Computed values

the Si–N bond-breaking reaction between H3PO4 and Si(OH)3-NHSiH3 (silicon nitride in the cluster approximation) under aqueous conditions (6 added explicit waters, c(etchant) = 1 mol/L, along the associative path) was studied in ωB97M-V/SMD//B3LYP-D4 (remark: this method missed its lab check; the change with temperature is unreliable; ωB97M-V's Si-N barriers are far below those from measured etch rates), where its ΔG‡(80 °C, largest rise from reactants or any earlier minimum) equals 48.2 kJ/mol, its log10 of the per-bond transition state theory rate in s⁻¹ at 80 °C in 1 M etchant equals 5.7, its ΔG‡(160 °C, largest rise from reactants or any earlier minimum) equals 65.3 kJ/mol and its log10 of the per-bond transition state theory rate in s⁻¹ at 160 °C in 1 M etchant equals 5.1.
Within r2SCAN molecular dynamics, the recoil ejection of Mg from the surface of pristine MgO(100) (one run with a 18.21 eV kick on the Mg atom 0.04 Å under the highest atom, 5-fold Mg-O bonded to the surface, 50° from the outward normal at a random open azimuth, 1.41 nm² surface cell at 0 K) is found to have a site-projected magnetic moment of the Mg (atomic spheres) at 60.93 fs of 0.16 Bohr magnetons, a site-projected magnetic moment of the Mg (atomic spheres) at 80.39 fs of 0.10 Bohr magnetons and a site-projected magnetic moment of the Mg (atomic spheres) at 106.52 fs of 0.08 Bohr magnetons.
Within PW6B95-D3(BJ)//ωB97X-D3(BJ), the reactant complex of the gas-phase protolysis MoH2(EtCp)2 + HCl → MoH(EtCp)2Cl + H2 (singlet) (remark: not checked against measurements) is found to have a ΔH(298 K) relative to separated reactants of -36.1 kJ/mol.
Within DD-PBE0 on HSE06 geometries, Mg on Al's site next to interstitial Cu in α-Al2O3 (R-3c) (charge -1, spin 1/2, about C3 symmetry, nucleus: O with 3 Al at 1.79 to 1.85 Å and 1 Mg at 2.20 Å, 1.79 Å from the atom with the most spin, mean of 3 alike) (remark: this charge is never the stable one) is found to have an isotropic hyperfine parameter a for ¹⁷O of -29.9 MHz, an anisotropic part b of the ¹⁷O hyperfine interaction (A∥ = a_iso + 2b) of -2.81 MHz, an eQV_zz/h at the ¹⁷O nucleus of 2.85 MHz and a site spin magnetisation (Voronoi-cell integration) of 0.018 electrons.
A Ga atom (bonded to 5 O; to 4 O without the defect; 3.64 Å from the defect) at an O vacancy (charge +2; the missing O was bonded to 3 Ga; nearest metals Ga at 1.8 Å, Ga at 1.9 Å, Ga at 3.3 Å, Ga at 3.5 Å and Ga at 3.6 Å) in amorphous indium gallium oxide with an atomic In:Ga ratio of 1:5 was studied in HSE06 on r2SCAN geometries (remark: such values missed their lab check; a learned potential made the glass; includes a lasting rearrangement of the glass), where its quadrupole interaction constant C_Q of the ⁷¹Ga nucleus equals 12.2 MHz.
Within r2SCAN+rVV10, the band of the bend of GeH bonded to two Ge (one mode per cell) at the reacting site after the step GeH3* → GeH* + H2(g) (at two bonded surface atoms (Ge-GeH3 and Ge-H)) on Si(110) slab with H atoms on the remaining surface sites (1.3 nm² supercell) (remark: not checked against measurements; the product may have lower forms) is found to have a surface-normal component of the infrared intensity per cell of 4.9 km/mol.
A C atom (in C2H6N; bonded to 3 H and N; one of 2 alike) of reacted Ta(NMe2)5 (split into C8H24N4Ta (on Si and Ti) and C2H6N (on Ti)) on clean C54-TiSi2(001) slab (areal coverage of 0.64 per square nanometer) was studied in r2SCAN ΔSCF on r2SCAN+rVV10 geometries (remark: not checked against measurements; the thin slab distorts; the surface is metastable, as it has a lower form; other products may be lower), where its initial-state part of the C 1s shift (relative to C bonded to 3 H and N in gaseous Ta(NMe2)5, after adding the adsorbate-free surface's work function) equals 0.50 eV.
gaseous InMe(NCO) (name: (isocyanato)(methyl)indium) was studied in G0W0@ωB97X-D3(BJ)//ωB97X-D3(BJ) (remark: not checked against measurements), where its E_B of occupied level 1 (numbered from the HOMO, degenerate levels grouped) equals 8.1 eV, its E_B of occupied level 2 (numbered from the HOMO, degenerate levels grouped) equals 10.4 eV, its E_B of occupied level 3 (numbered from the HOMO, degenerate levels grouped) equals 10.7 eV, its E_B of occupied level 4 (numbered from the HOMO, degenerate levels grouped) equals 11.2 eV, its E_B of occupied level 5 (numbered from the HOMO, degenerate levels grouped) equals 12.0 eV and its E_B of occupied level 6 (numbered from the HOMO, degenerate levels grouped) equals 14.6 eV.
A Ca–Zr defect pair (Ca_Y–Zr_Y) in C-type Y2O3 (lowest-energy structure taken separately for each charge) was studied in HSE06 (remark: not checked against measurements), where its hydrostatic strain-induced shift in formation energy for charge state q = 0 at ΔV/V = -1.5% equals -74 meV, its hydrostatic strain-induced shift in formation energy for charge state q = 0 at ΔV/V = +1.5% equals 69 meV, its E_f(ε) − E_f(0) for charge state q = 0, biaxial strain ε = -2% in the (001) plane, most favorable orientation equals -122 meV, its E_f(ε) − E_f(0) for charge state q = 0, biaxial strain ε = +2% in the (001) plane, most favorable orientation equals 76 meV, its formation energy at -1% strain under [110] uniaxial stress relative to the unstrained crystal, charge state 0, energetically most favourable orientation equals -37 meV and its formation energy at +1% strain under [110] uniaxial stress relative to the unstrained crystal, charge state 0, energetically most favourable orientation equals 2 meV.
Within r2SCAN, a Zr–vacancy defect pair (Zr_Si–V_Si) in α-quartz SiO2 (#154) (lowest-energy structure taken separately for each charge) (remark: not checked against measurements) is found to have an Ω_rel at q = 0 of 4.8 Å3, a formation energy sensitivity to equibiaxial tensile strain in the (001) plane for the defect with charge 0, ∂E_form/∂ε of -66 meV/%, a dE_f/dε for uniaxial stress ∥ [100] (ε > 0 in tension, q = 0, min. over orientations) of -52 meV/% and a maximum ∂E_form/∂ε over orientations, uniaxial tension along [100] with lateral relaxation, charge state 0 of -11 meV/%.
Within rev-vdW-DF2, Al(N(CH3)2)(EtCp) adsorbed on Al-terminated NiAl(100) (remark: an adsorbate's ring lies on the surface, and has nearly left its metal) is found to have a C–N bond length in the adsorbate of 1.48 Å.
Within r2SCAN, an O atom (bonded to 3 In and 1 Zn; 3.96 Å from the defect) at interstitial H (charge +1; as a hydroxyl; nearest metals Zn at 2.2 Å, In at 2.5 Å, Zn at 2.5 Å, In at 2.5 Å and In at 2.6 Å) in amorphous mixed oxide of indium, gallium and zinc in the atomic proportions 5:1:6 (remark: not checked against measurements; a learned potential made the glass; without the cell's charged background, about 0.2 eV higher per unit of positive charge; with the core hole its sign may differ) is found to have an initial-state chemical shift of the O 1s binding energy from its mean in the defect-free film of 0.14 eV and an initial-state contribution to the O 1s binding energy shift, referenced to the same atom with no defect present of -0.01 eV.
Mg on Ga's site next to Mn on Ga's site in wurtzite GaN (P63mc) (charge 0, spin 3/2, about Cs symmetry, nucleus: N with 1 Mn at 1.81 Å, 2 Ga at 1.97 to 1.98 Å and 1 Mg at 2.12 Å, 1.81 Å from the atom with the most spin) was studied in HSE06, where its isotropic hyperfine parameter A_iso of ¹⁴N equals -4.10 MHz, its nitrogen-14 anisotropic hyperfine parameter (A∥ − a)/2 equals -2.26 MHz, its quadrupolar coupling constant C_Q for nitrogen-14 equals 1.75 MHz, its EFG asymmetry (V_xx − V_yy)/V_zz equals 0.63, its site spin magnetisation (Voronoi-cell integration) equals -0.106 electrons and its atomic s spin population ρ_s (PAW sphere) equals -0.006 electrons.
Within r2SCAN + T-matrix and Boltzmann transport, La on Si's site in 4H-SiC (P63mc) (4H polytype, quasi-cubic (k) Si site, neutral, 1 unpaired electron, 1e20 defects/cm³, averaged over directions) (remark: this method missed its lab check; leaves out scattering by the defect's spin or reorientation) is found to have a 200 K lattice thermal conductivity of 157 W m⁻¹ K⁻¹, a 400 K lattice thermal conductivity of 100 W m⁻¹ K⁻¹ and a 600 K lattice thermal conductivity of 75.7 W m⁻¹ K⁻¹.
Within r2SCAN+rVV10, the band of the symmetric N-C stretch of CH3 bonded to N (one mode per cell) at the reacting site after the step N-Hf(NH2)(NMe2)2* + NH3 → N-Hf(NH2)2(NMe2)* + HNMe2 (earlier: Hf(NMe2)4 binds at N-H and loses NMe2 as HNMe2, then NH3 replaces the grafted group's NMe2 with NH2, releasing HNMe2) on β-Si3N4(0001) surface terminated with 6.0 NH2 and 6.0 NH per nm² (1.5 nm² supercell) (remark: the product may have lower forms) is found to have an average length of the bonds undergoing the stretching vibration of 1.448 Å, a Cartesian spring constant between the bonded atoms along the internuclear axis of 20.2 eV/Å² and a band composition (share of the assigned motion) of 70 %.
An O atom (bonded to 3 In and 1 Ga; 3.55 Å from the defect) at an O vacancy (charge 0; the missing O was bonded to 3 In and 1 Ga; nearest metals Ga at 1.6 Å, In at 2.0 Å, In at 2.3 Å, In at 2.7 Å and Ga at 3.4 Å) in amorphous indium gallium oxide with an atomic In:Ga ratio of 3:1 was studied in LAK on r2SCAN geometries (remark: such values missed their lab check; a learned potential made the glass; it may ionize in a larger cell), where its ¹⁷O quadrupolar coupling constant C_Q equals -3.03 MHz.
A Si–Ti defect pair (Si_Hf–Ti_Hf) in monoclinic HfO2 (#14) (charge -1, spin 1/2, about C1 symmetry, nucleus: Ti with 7 O at 2.01 to 2.33 Å and 1 Si at 2.83 Å, part of the defect and with the most spin) was studied in DD-PBE0 on HSE06 geometries (remark: transition-metal guests' couplings missed their lab check; the orbital term is left out, and may be large), where its A_dip(⁴⁷Ti) (A∥ = A_iso + 2A_dip) equals 16.3 MHz.
The band of the twist of NH2 bonded to Al and Hf (mixed with the bend of NH bonded to three Al; one mode per cell) at the reacting site after the step N-H* + N-Hf(NH2)3* → (N)2Hf(NH2)2* + NH3 (earlier: HfCl4 binds at N-H and loses Cl as HCl, then NH3 replaces the grafted group's Cl with NH2, releasing HCl (three times)) on (10-10) surface of AlN with one NH2 group bonded to each outermost aluminum and one hydrogen atom to each outermost nitrogen (0.9 nm² supercell) was studied in r2SCAN+rVV10 (remark: the product may have lower forms), where its band composition (share of the assigned motion) equals 79 %.
A Zn atom (bonded to 4 O at 1.96 to 2.01 Å) in amorphous indium zinc oxide with an atomic In:Zn ratio of 1:5 (undefected host, quenched structure no. 5) was studied in LAK on r2SCAN geometries (remark: such values missed their lab check; a learned potential made the glass; the sign means little, as η is near 1), where its ⁶⁷Zn quadrupole coupling C_Q (eQV_zz/h) equals -12.0 MHz.
Within r2SCAN, an O atom (bonded to 2 In and 1 Ga; 2.32 Å from the defect) at interstitial H (charge +1; as a hydroxyl; nearest metals Ga at 2.4 Å, Zn at 2.6 Å, In at 2.7 Å, Ga at 3.2 Å and Zn at 3.3 Å) in a-InGaZnO4 at a low density of 4.75 g/cm³ (remark: such values missed their lab check; a learned potential made the glass; includes a lasting rearrangement of the glass) is found to have a ¹⁷O quadrupolar coupling constant C_Q of 4.11 MHz and an electric-field-gradient (EFG) asymmetry η of 0.86.
Within HISS, Sc on Si's site in Si2N2O (Cmc21) (net spin 2 μB at charge +1 and 1 μB at charge 0) (remark: such barriers missed their lab check, and real ones can be far lower) is found to have a classical hole capture barrier at charge 0 from the configuration coordinate diagram of 0.08 eV.
Zn in place of one Ru atom 2.3 Å below the Ru(10-11) surface was studied in r2SCAN+rVV10 on rescaled rev-vdW-DF2 geometries (remark: the same calculation in rev-vdW-DF2 missed its lab check on pure metals), where its substitution energy E_sub (Zn on the Ru site, elemental solid reference states) equals 0.63 eV and its energy change on moving the impurity to this site from an equivalent site 4.4 Å below the surface equals 0.21 eV.
Within r2SCAN+rVV10//rev-vdW-DF2, the surface step Si2H6* + Cl* → SiH3SiH2* + HCl* on an Mo(321) slab carrying 7.2 preadsorbed Cl atoms per nm² (1.11 nm² surface supercell) (remark: not checked against measurements; the layer rearranges into a higher form than its reference, and a lower one may exist; an adsorbed state may be short-lived; it may split as it lands; an adsorbate has partly split) is found to have a reaction energy E_rxn, non-interacting separate adsorbates of 0.66 eV.
Within HSE06 on r2SCAN geometries, an O atom (bonded to 4 Zn; 2.92 Å from the defect) at interstitial H (charge -1; as a hydroxyl; nearest metals Zn at 2.3 Å, Zn at 2.4 Å, Ga at 2.6 Å, Zn at 2.9 Å and Ga at 2.9 Å) in amorphous gallium zinc oxide with an atomic Ga:Zn ratio of 1:1 (remark: such values missed their lab check; a learned potential made the glass; metals trap two of the electrons; includes a lasting rearrangement of the glass) is found to have a ¹⁷O quadrupolar coupling constant C_Q of -1.62 MHz.